Q: What does rev-vdW-DF2+U+SOC give for the (101) GdFe2B2 surface [I4/mmm] (slab thickness = 10.0 Å) (remark: doubtful: it includes the strain energy of another functional's geometry)?
A: The surface energy is 2.69 J/m².

Q: What does PET-MAD-S 1.6 (machine-learned potential) give for the (11-20) FrK2H3 surface [P-3m1] (slab thickness = 8.3 Å)?
A: The surface energy is 0.23 J/m².

Task: estimate the GGA-PBEsol result for the (010) surface of Ti5In [Amm2] (8.8 Å film).
Answer: surface energy 1.83 J/m²

Q: What does HSE give for the (11-20) cadmium cyanamide surface [R-3m] (slab thickness = 15.9 Å)?
A: The surface energy is 0.45 J/m².

Q: What does r²SCAN give for the (001) AuBiAs surface [P2_13] (slab thickness = 6.6 Å)?
A: The surface energy is 0.44 J/m².

Q: What does SG4 give for the (010) HfNbCoSi2 surface [C2/m] (slab thickness = 7.6 Å) (remark: doubtful: it includes the strain energy of another functional's geometry)?
A: The surface energy is 2.82 J/m².

Task: estimate the GGA-PBEsol result for the (100) CrAu8 surface [I4/mmm] (slab thickness = 8.6 Å).
Answer: surface energy 1.25 J/m²

Q: What does r²SCAN give for the (001) monoclinic aluminium niobate surface [C2/m] (slab thickness = 12.3 Å)?
A: The surface energy is 0.89 J/m².

Task: estimate the HSE result for the (100) AuAl surface [Pnma] (slab thickness = 12.4 Å) (remark: doubtful: it includes the strain energy of another functional's geometry).
Answer: surface energy 1.24 J/m²

Task: estimate the optB86b-vdW result for the (010) surface of Sc2ZrNiAu2Al3 [Amm2] (18.7 Å film) (remark: doubtful: it includes the strain energy of another functional's geometry).
Answer: surface energy 1.83 J/m²

Task: estimate the PET-OMAD-S (machine-learned potential) result for the (001) surface of ScIrGa2 [P21/m] (4.8 Å film).
Answer: surface energy 1.27 J/m²

Q: What does SevenNet-0 (machine-learned potential) give for the (100) surface of SmNi2B2C [I4/mmm] (7.2 Å film)?
A: The surface energy is 1.54 J/m².